DFT results

With r²SCAN+rVV10, we obtain for Cs4Co2Fe2O9 [P-3, #147] a ΔH_f of -1.59 eV/atom.

With r²SCAN+rVV10, we obtain for K3Sc3Zr2O10 [C2/m, #12] a ΔH_f of -3.30 eV/atom.

Calculations on TiTaB4 [P6/mmm] with DFT (PBE) yield a ΔH_f of -0.89 eV/atom.

With hybrid DFT (HSE06), we obtain for LiBaLaWO6 [P21] a ΔH_f of -2.81 eV/atom.

With DFT (r2SCAN), we obtain for Y2NiIr [Amm2, #38] a ΔH_f of -0.65 eV/atom.

Calculations on Sr2Ru3Si3 [P4/nmm, #129] with DFT (r2SCAN) yield a ΔH_f of -0.70 eV/atom.

With DFT (r2SCAN), we obtain for Ta7Co3 [P6/mmm] a ΔH_f of -0.02 eV/atom.

With HSEsol, we obtain for Ba2BiTaO6 [R-3, #148] a ΔH_f of -2.66 eV/atom.

Calculations on YAg2BiSe4 [C2/m, #12] with r²SCAN+rVV10 yield a ΔH_f of -0.86 eV/atom.

Calculations on Mn2FePd6Cu [I-4m2, #119] with DFT (r2SCAN) yield a ΔH_f of -0.28 eV/atom.

With r²SCAN+rVV10, we obtain for Sr4Ag2C6Se5 [P321, #150] a ΔH_f of -1.10 eV/atom.

Calculations on PSeS [Fdd2, #43] with DFT (r2SCAN) yield a ΔH_f of -0.05 eV/atom.

Calculations on Na2CuV2F14 [C2, #5] with HSE06+D3 yield a ΔH_f of -2.66 eV/atom.

With r²SCAN+rVV10, we obtain for MgHg3Se4 [I-42m, #121] a ΔH_f of -0.52 eV/atom.

With DFT (PBE), we obtain for cristobalite-type BAsO4 a ΔH_f of -1.67 eV/atom.

Calculations on paraelectric SbSI [Pnma] with HSEsol yield a ΔH_f of -0.35 eV/atom. In experiments on SbSI (phase not stated), the formation enthalpy is -25.4 kcal/mol (vapour pressure measurement).

Calculations on Eu3Au2Zn2Sb4 [P-3m1, #164] with r²SCAN+rVV10 yield a ΔH_f of -0.80 eV/atom.

With DFT (r2SCAN), we obtain for KBaFe2O3N [P-1] a ΔH_f of -1.61 eV/atom.

Calculations on LaRhTe [Pnma, #62] with DFT (r2SCAN) yield a ΔH_f of -1.29 eV/atom.

With DFT (r2SCAN), we obtain for Mn2TeSe [R-3m, #166] a ΔH_f of -0.69 eV/atom.

With DFT (r2SCAN), we obtain for Li4BaSr [P63mc] a ΔH_f of 0.00 eV/atom.

Calculations on SrZnCl4 [I41/a, #88] with DFT (r2SCAN) yield a ΔH_f of -2.12 eV/atom.

Calculations on CoMnS2 [R3m, #160] with DFT (r2SCAN) yield a ΔH_f of -0.78 eV/atom.

With r²SCAN+U, we obtain for MnTi2Cl6 [P-31m, #162] a ΔH_f of -1.79 eV/atom.

Calculations on ReFe3B2 [P6/mmm, #191] with DFT (PBE) yield a ΔH_f of -0.05 eV/atom.

With r²SCAN+rVV10, we obtain for Li3La2Bi3 [R-3m, #166] a ΔH_f of -0.99 eV/atom.

Calculations on Ni3Fe3Se5S3 [R3m, #160] with DFT (r2SCAN) yield a ΔH_f of -0.43 eV/atom.

Calculations on K2BaMo2O8 [R-3m, #166] with DFT (r2SCAN) yield a ΔH_f of -2.51 eV/atom.

Calculations on Sr2NiMnO5 [P4/mmm, #123] with DFT (r2SCAN) yield a ΔH_f of -2.33 eV/atom.

Calculations on alpha-CuAlCl4 with DFT (r2SCAN) yield a ΔH_f of -1.40 eV/atom.

Calculations on Cs2GeBrF5 [I4mm] with r²SCAN+rVV10 yield a ΔH_f of -2.74 eV/atom.

With r²SCAN+rVV10, we obtain for Mn4Sb2Se [P42/nmc] a ΔH_f of -0.32 eV/atom.